1. InGaZnO4 (P2/m), Si on Ga's site next to a vacancy of O, with its cations ordered, on the O site with 1 Ga + 3 In neighbours at a mean 2.15 Å, net spin 0 μB at charge +3 and 1 μB at charge +2: HISS (remark: one charge is never the lowest (negative U); the pair isn't bound at some charges; such values missed their lab check) structural relaxation energy of the q = +3 state from the atomic positions of the q = +2 state 1.16 eV, Huang–Rhys factor in charge state +3, starting from the geometry of charge state +2 55, accepting-mode phonon energy ħΩ for charge state +3, along the +3/+2 configuration coordinate 18 meV, accepting-mode phonon energy ħΩ for charge state +2, along the +3/+2 configuration coordinate 19 meV, emission bandwidth at 0 K for hole capture by a center of charge +2 0.43 eV
2. monoclinic HfO2, substitutional silicon impurity at the hafnium site (Si_Hf), spin state with total moment 0 μB for defect charge 0 and 1 μB for defect charge -1, metastable form of the defect at charge 0: DD-r²SCAN (remark: such values missed their lab check) structural relaxation energy of the q = 0 state from the atomic positions of the q = -1 state 2.15 eV
3. bixbyite In2O3, indium vacancy (V_In), at the In site with 6 O neighbors (average distance 2.19 Å), spin moment 3 μB in the +2 charge state and 2 μB in the +1 charge state: r2SCAN meta-GGA (remark: the same atoms are lower as another defect; the spin is unsure; one charge would lose its carrier to a band; from an extrapolated curve; such values missed their lab check) structural relaxation energy of the q = +2 state from the atomic positions of the q = +1 state 0.35 eV, Huang–Rhys factor in charge state +2, starting from the geometry of charge state +1 10
4. corundum (Al2O3), ruthenium at an interstitial site (Ru_i), spin magnetic moments of 1 and 2 μB in charge states +1 and 0, respectively: DD-r²SCAN (remark: the spin is unsure; such values missed their lab check) structural relaxation energy of the q = +1 state from the atomic positions of the q = 0 state 1.67 eV, Huang–Rhys factor in charge state +1, starting from the geometry of charge state 0 23, accepting-mode phonon energy ħΩ for charge state +1, along the +1/0 configuration coordinate 67 meV, structural relaxation energy of the q = 0 state from the atomic positions of the q = +1 state 1.73 eV, Huang–Rhys factor in charge state 0, starting from the geometry of charge state +1 24, accepting-mode phonon energy ħΩ for charge state 0, along the +1/0 configuration coordinate 64 meV
5. diamond cubic Si (Fd-3m, #227), nitrogen at an interstitial site (N_i), spin state with total moment 1 μB for defect charge 0 and 0 μB for defect charge -1, metastable form of the defect at charge -1: HSE06 hybrid DFT (remark: such values missed their lab check) structural relaxation energy of the q = 0 state from the atomic positions of the q = -1 state 0.24 eV, Huang–Rhys factor in charge state 0, starting from the geometry of charge state -1 12, accepting-mode phonon energy ħΩ for charge state 0, along the 0/-1 configuration coordinate 19 meV, structural relaxation energy of the q = -1 state from the atomic positions of the q = 0 state 0.15 eV, Huang–Rhys factor in charge state -1, starting from the geometry of charge state 0 8.9, accepting-mode phonon energy ħΩ for charge state -1, along the 0/-1 configuration coordinate 17 meV
6. alpha-quartz SiO2 (P3221), Pt on Si's site, net spin 1 μB at charge -3 and 0 μB at charge -4: HISS (remark: one charge is never the lowest (negative U); an unsure charge correction; such values missed their lab check) structural relaxation energy of the q = -3 state from the atomic positions of the q = -4 state 1.53 eV, structural relaxation energy of the q = -4 state from the atomic positions of the q = -3 state 1.41 eV
7. Si2N2O (Cmc21), Sn on Si's site, net spin 0 μB at charge 0 and 1 μB at charge -1: r2SCAN meta-GGA (remark: one charge is never the lowest (negative U); such values missed their lab check) structural relaxation energy of the q = 0 state from the atomic positions of the q = -1 state 1.71 eV, Huang–Rhys factor in charge state 0, starting from the geometry of charge state -1 63, accepting-mode phonon energy ħΩ for charge state 0, along the 0/-1 configuration coordinate 24 meV, structural relaxation energy of the q = -1 state from the atomic positions of the q = 0 state 1.48 eV, Huang–Rhys factor in charge state -1, starting from the geometry of charge state 0 44, accepting-mode phonon energy ħΩ for charge state -1, along the 0/-1 configuration coordinate 29 meV
8. wurtzite GaN (P63mc), Pt on Ga's site, net spin 2 μB at charge +1 and 3 μB at charge 0: HISS (remark: such values missed their lab check) structural relaxation energy of the q = +1 state from the atomic positions of the q = 0 state 0.59 eV, Huang–Rhys factor in charge state +1, starting from the geometry of charge state 0 13, accepting-mode phonon energy ħΩ for charge state +1, along the +1/0 configuration coordinate 39 meV, structural relaxation energy of the q = 0 state from the atomic positions of the q = +1 state 0.65 eV, Huang–Rhys factor in charge state 0, starting from the geometry of charge state +1 14, accepting-mode phonon energy ħΩ for charge state 0, along the +1/0 configuration coordinate 40 meV